amorphous Ga-Zn-O with Ga:Zn = 1:5, O atom (bonded to 4 Zn; 3.00 Å from the defect) at an O vacancy (charge 0; the missing O was bonded to 1 Ga and 2 Zn; nearest metals Ga at 1.5 Å, Zn at 1.5 Å, Zn at 2.2 Å, Zn at 3.2 Å and Zn at 3.6 Å) | r2SCAN (remark: not checked against measurements; a learned potential made the glass; with the core hole its sign may differ) | initial-state O 1s core-level binding energy shift relative to the O average in the defect-free film -0.01 eV | defect-induced initial-state shift in the O 1s binding energy of the same atom 0.12 eV
β-Si$_{3}$N$_{4}$(0001) with NH$_{2}$ and NH coverages of 6.0 and 6.0 nm⁻², band of the antisymmetric Si-N stretch of N bonded to Hf and two Si (one mode per cell) at the reacting site after the step N-H* + HfI4 → N-HfI3* + HI, 1.5 nm² supercell | rev-vdW-DF2 (remark: the product may have lower forms) | average length of the bonds undergoing the stretching vibration 1.715 Å
AlN (P63mc) with Sb on 2.78% of the N sites (1.3×10²¹ cm⁻³), periodic array of neutral dopants, at the undoped r2SCAN lattice, no spin-orbit coupling | TASK on r²SCAN geometries (remark: not checked against measurements) | ratio of free-carrier concentration in the host bands to dopant concentration 0.00
gaseous S(OtBu)2, name: bis(tert-butoxo)sulfur | G0W0@ωB97X-D3(BJ)//ωB97X-D3(BJ) | BE of occupied level 1 (levels counted from the highest, degeneracies grouped) 8.3 eV | BE of occupied level 2 (levels counted from the highest, degeneracies grouped) 10.4 eV | BE of occupied level 3 (levels counted from the highest, degeneracies grouped) 10.5 eV | BE of occupied level 4 (levels counted from the highest, degeneracies grouped) 11.8 eV | BE of occupied level 5 (levels counted from the highest, degeneracies grouped) 12.6 eV | BE of occupied level 6 (levels counted from the highest, degeneracies grouped) 13.1 eV
In diffusion along the Σ11 (113)[1-10] symmetric tilt grain boundary in fcc Ir | RPBE (remark: the same calculation in r2SCAN missed its lab check) | total activation energy for diffusion along [1-10] 2.55 eV | total activation energy for diffusion along [33-2] 3.38 eV | change in diffusion activation energy from bulk to boundary (direction of lowest activation energy) -1.12 eV | activation energy in the easiest direction minus the bulk value, plus the segregation energy -1.58 eV
quartz (silica) in No. 154, F$_{\mathrm{i}}$-C$_{\mathrm{Si}}$ pair, spin state with total moment 1 μB for defect charge -2 and 0 μB for defect charge -3 | HISS (remark: it has rearranged away from the named sites; a lower electronic state was found; the pair isn't bound at some charges; an unsure charge correction; such values missed their lab check) | lattice relaxation energy in charge state -2, starting from the relaxed structure of charge state -3 3.89 eV | lattice relaxation energy in charge state -3, starting from the relaxed structure of charge state -2 3.47 eV
elementary step Al(N(CH$_{3}$)$_{2}$)3* → Al(N(CH$_{3}$)$_{2}$)2* + N(CH$_{3}$)$_{2}$* on a CH$_{2}$CHCH$_{2}$-precovered (3.0 nm⁻²) Al/Ni-terminated NiAl(110) slab, 1.64 nm² surface supercell | harmonic transition-state theory on optB88-vdW//rev-vdW-DF2 (remark: the same calculation in rev-vdW-DF2 missed its lab check on clean surfaces' barriers; the layer rearranges into a higher form than its reference, and a lower one may exist; may be too fast, as any rise to the separated fragments isn't counted) | log10 k$_{f}$(200 °C) in s⁻¹ 3.3 | log10 k$_{f}$(300 °C) in s⁻¹ 5.1 | log10 k$_{f}$(400 °C) in s⁻¹ 6.4 | log10 of the reactive sticking coefficient at 300 °C, neglecting site blocking by the layer 0.0
CuAu-I ordered InGaAs2 in P-4m2, Rh on Ga's site, net spin 1 μB at charge +1 and 2 μB at charge 0 | r2SCAN (remark: the spin is unsure; such energies were too low in their lab check) | Franck-Condon photoionization energy for electron release from charge 0 0.20 eV | vertical transition energy for radiative hole capture, initial charge state 0 0.10 eV